Simulation summary

With ωB97X-D3(BJ), we obtain for gaseous dmae⁺ (singlet, rearranged, cation of: 2-dimethylaminoethoxyl radical) a Hirshfeld charge on the O atom of -0.18 e. Calculations on acidic Si–Ge hydrolysis (cluster: SiH(OH)2-GeH3, model for: SiGe, etchant: aq. H3O⁺) (explicit solvation by 3 further H2O, 1 mol dm⁻³ etchant, associative mechanism as an alternative to the lowest route found) with LC-ωPBE-D3(BJ)/SMD//B3LYP-D4 (remark: this method missed its lab check; a structure keeps a stray imaginary mode; probably too high, as the hydronium must stay beside the bond; ωB97M-V's barriers for Ge and SiGe are far above those from measured etch rates) yield a Gibbs energy barrier at 25 °C (largest rise from the reactants or any minimum reached first) of 150.1 kJ/mol. With DFT (PBEsol), we obtain for Cl diffusion along the coincidence interface of Mo(001) with TiN(001) (matched at 8:9 surface cells, rotated by 45°, TiN strained by -0.7% and -0.7%) (remark: the same calculation in r2SCAN missed its lab check; an idealized interface) a migration barrier of the pair of substitutional Cl and a vacancy on Mo sites (along [010]) of 2.07 eV, a migration barrier of the pair of substitutional Cl and a vacancy on Mo sites (along [-100]) of 2.07 eV, a migration barrier of the Cl interstitial or interstitialcy (along [010]) of 1.85 eV and a migration barrier of the Cl interstitial or interstitialcy (along [-100]) of 1.85 eV. With HSE06 on r²SCAN geometries, we obtain for one excess Ga atom in amorphous Si-rich silicon nitride (SiN) hydrogenated to 13 at.% H (most stable site in each amorphous cell, cell-averaged) (remark: not checked against measurements; the glass is a bond-switching model; a charge between them is left out, as it didn't stay on the guest; inside a band) a transition level above valence band (+3/+1) of -0.15 eV. Calculations on a C atom (in C9H24N3Zr; bonded to 2 H, N and C; C-N 1.47 Å, C-C 1.52 Å) of the adsorbed product of the step Zr(NEtMe)4 → Zr(NEtMe)3* + NEtMe* on bare TiN(100) (coverage 0.86 per nm²) with r²SCAN ΔSCF on r²SCAN+rVV10 geometries (remark: not checked against measurements; the product may have lower forms) yield an initial-state part of the C 1s shift (relative to C bonded to 2 H, N and C in gaseous Zr(NEtMe)4, after adding the adsorbate-free surface's work function) of 0.91 eV. Calculations on the gas-phase dissociative electron attachment e⁻ + SbH2(OtBu) → SbH(OtBu) + H⁻ with B2GP-PLYP-D3(BJ)//ωB97X-D3(BJ) (remark: not checked against measurements) yield a thermochemical threshold energy at 0 K of 2.10 eV. With BEEF-vdW on rev-vdW-DF2 geometries, we obtain for an ordered monolayer of the thiol C11H24OS (R-SH → RS* + ½ H2, R = 11-hydroxyundecyl) on clean Ni(111) (remark: this kind of calculation missed its lab check) a packing density with the lowest energy per molecule (out of 3.85, 4.81 and 5.5) of 5.50 molecules/nm². Calculations on the Ag(Sb) defect in BiSbTe3 (P2/m) (ordered alloy, elemental reference states for all atomic chemical potentials) with r²SCAN+rVV10 with HSE06 band edges (remark: an unsure finite-size correction; not checked against measurements) yield a formation energy with Fermi level in mid gap of 0.27 eV and a most stable charge with Fermi level in mid gap of -2 e. Calculations on a C(S)-Mo(W) pair in 2H-tungsten disulfide (2H polytype, at the measured lattice, charge 0, Cs symmetry, local vibrational mode: the 5th highest of 5, mostly of atoms other than the defect's C, in a phonon gap) with DFT (r2SCAN) yield a share of the mode's kinetic energy (on a Mo 2.02 Å from the defect's C) of 0.44, a share of the mode's kinetic energy (on a W 2.02 Å from the defect's C) of 0.09, a share of the mode's kinetic energy (on a nearby W) of 0.08, a share of the mode's kinetic energy (on a nearby S) of 0.07 and a share of the mode's kinetic energy (on a W 2.01 Å from the defect's C) of 0.02. With r²SCAN + one-dimensional multiphonon theory with HSE06 coupling, we obtain for Ag on In's site in bixbyite In2O3 (Ia-3) (on the In site with 6 O neighbours at a mean 2.18 Å, net spin 1 μB at charge +1 and 0 μB at charge 0, in a metastable form at charge 0) (remark: a lower electronic state was found; the host also self-traps holes; from an extrapolated curve; such values missed their lab check badly, and real capture can be far faster) a direct multiphonon capture cross-section at 300 K (hole capture at charge 0) of 4.2e-15 cm². With r²SCAN on HSE06 geometries, we obtain for Al on Ge's site next to a vacancy of O in α-quartz GeO2 (P3121) (charge 0, spin 1/2, about C1 symmetry, nucleus: O with 2 Ge at 1.74 to 1.78 Å, 1.78 Å from the atom with the most spin) (remark: in a test radical the isotropic part was over 25% off the all-electron value) an isotropic ¹⁷O hyperfine coupling a of -33.0 MHz and an axial ¹⁷O hyperfine coupling b (A∥ = a + 2b) of -22.7 MHz. With HISS + one-dimensional multiphonon theory with HSE06 coupling, we obtain for the P(O) defect in rutile tin dioxide (μ_tot(q = +4) = 1 μB, μ_tot(q = +3) = 0 μB) (remark: it has rearranged away from the named sites; one charge is never the lowest (negative U); the same atoms are lower as another defect; an unsure charge correction; from an extrapolated curve; near or past the s-wave limit, so it only shows fast capture; such values missed their lab check badly, and real capture can be far faster) a direct multiphonon capture cross-section at 300 K (electron capture at charge +4) of 3.6e-12 cm².